Task: estimate the r2SCAN+SOC result for a Va(Pd)^{×} center (14-fold site) in Pd4Ti3 (R-3) (28 atoms per supercell).
Answer: average DOS within approximately ±0.4 eV of the Fermi level 0.943 states/eV per atom

Task: estimate the r2SCAN result for a Ge(As) center in AsIr4La2P3 (P-4m2) (site fraction 1/4).
Answer: average DOS within approximately ±0.4 eV of the Fermi level 0.439 states/eV per atom

Task: estimate the r2SCAN result for a Mn(Mo) center in Al2CMo3 (P4132) (site fraction 1/12).
Answer: average DOS within approximately ±0.4 eV of the Fermi level 0.553 states/eV per atom, spin polarisation of the electronic states near the Fermi level 4.15 %, net μ_spin per cell 3.515 μ_B and largest local spin magnetic moment μ_spin 3.044 μ_B

Q: What does r2SCAN give for AlB2-type B2Y?
A: The average DOS within approximately ±0.4 eV of the Fermi level is 0.285 states/eV per atom.

Task: estimate the rev-vdW-DF2 result for Nb substituting for Sn (site 2 of 2) in TaSn4Se10 (P-3m1) (1 in 12).
Answer: average DOS within approximately ±0.4 eV of the Fermi level 0.234 states/eV per atom

Task: estimate the HSE06 result for a Va(Si)^{×} center (site 4 of 6) in CSi11 (P-4m2) (48 atoms per supercell).
Answer: average DOS within approximately ±0.4 eV of the Fermi level 0.086 states/eV per atom

Q: What does HSE12s give for Sr9CaSi6 (C2/m)?
A: The average DOS within approximately ±0.4 eV of the Fermi level is 0.411 states/eV per atom.

Task: estimate the r2SCAN result for AuMnZn6 (P4/mmm).
Answer: average DOS within approximately ±0.4 eV of the Fermi level 0.288 states/eV per atom, spin polarisation of the electronic states near the Fermi level -22.39 % and largest local spin magnetic moment μ_spin 3.497 μ_B

Task: estimate the r2SCAN+rVV10 result for Al6CoNi3Ru2 (P4mm).
Answer: average DOS within approximately ±0.4 eV of the Fermi level 0.404 states/eV per atom

Task: estimate the WC result for a Va(Ge)^{×} center in GeTaV (P4/nmm) (24 atoms per supercell).
Answer: average DOS within approximately ±0.4 eV of the Fermi level 0.626 states/eV per atom

Q: What does HSE06 give for Ba3CrNbO9Ta (P3m1)?
A: The average DOS within approximately ±0.4 eV of the Fermi level is 0.079 states/eV per atom, the spin polarisation of the electronic states near the Fermi level is -99.15 % and the largest local spin magnetic moment μ_spin is 2.523 μ_B.

Q: What does PBEsol give for Mo2P3 (Amm2)?
A: The average DOS within approximately ±0.4 eV of the Fermi level is 0.222 states/eV per atom.

Task: estimate the PBEsol result for a Ru(Y)^{×} center in OPRuY (P4/nmm) (32 atoms per supercell) (remark: doubtful: the average over energy may be far from the value at the Fermi level itself, and can even change the other way).
Answer: average DOS within approximately ±0.4 eV of the Fermi level 0.353 states/eV per atom

Task: estimate the r2SCAN result for a Sn(Ga) center in Cu2GaMn (P4/mmm) (site fraction 1/8).
Answer: average DOS within approximately ±0.4 eV of the Fermi level 0.366 states/eV per atom, spin polarisation of the electronic states near the Fermi level -4.19 %, net μ_spin per cell 0.266 μ_B and largest local spin magnetic moment μ_spin 3.700 μ_B

Task: estimate the LAK result for a neutral In vacancy in Ir7In (Fm-3m) (32-atom cell) (remark: doubtful).
Answer: average DOS within approximately ±0.4 eV of the Fermi level 0.775 states/eV per atom

Q: What does r2SCAN give for an Al(Y)^{×} center (4-fold site) in Al2InY5 (Fmmm) (32 atoms per supercell)?
A: The average DOS within approximately ±0.4 eV of the Fermi level is 0.858 states/eV per atom.

Q: What does optB86b-vdW give for Ca3Ir4Ge4 (I-43m)?
A: The average DOS within approximately ±0.4 eV of the Fermi level is 0.421 states/eV per atom.

Q: What does r2SCAN give for a Be(Co) center in Heusler Co2MnSi (site fraction 1/16)?
A: The average DOS within approximately ±0.4 eV of the Fermi level is 0.316 states/eV per atom, the spin polarisation of the electronic states near the Fermi level is 70.53 %, the net μ_spin per cell is 39 μ_B and the largest local spin magnetic moment μ_spin is 3.154 μ_B.

Task: estimate the r2SCAN-L result for an In(Ta) center in 3R-Se2Ta (x_In = 25%).
Answer: average DOS within approximately ±0.4 eV of the Fermi level 0.306 states/eV per atom

Task: estimate the r2SCAN result for AgAu3In4Nb4 (Imm2).
Answer: average DOS within approximately ±0.4 eV of the Fermi level 0.827 states/eV per atom and ΔE_mix vs. P63/mmc NbAuIn and P63/mmc NbAgIn 0.255 meV per atom

Task: estimate the PBEsol result for a Ti(Rh)^{×} center in Co2RhTi (P4/mmm) (32 atoms per supercell).
Answer: average DOS within approximately ±0.4 eV of the Fermi level 1.225 states/eV per atom

Q: What does HISS give for a neutral S vacancy in Nb5S2 (P-1) (28-atom cell)?
A: The average DOS within approximately ±0.4 eV of the Fermi level is 0.478 states/eV per atom.

Q: What does PBEsol give for a Hf(Ba) center in BaLaO5Ti2 (P4/mmm) (site fraction 1/4)?
A: The average DOS within approximately ±0.4 eV of the Fermi level is 0.512 states/eV per atom.

Q: What does HSE06 give for a Sn(W) center in hP12-B2W (site fraction 1/16)?
A: The average DOS within approximately ±0.4 eV of the Fermi level is 0.233 states/eV per atom.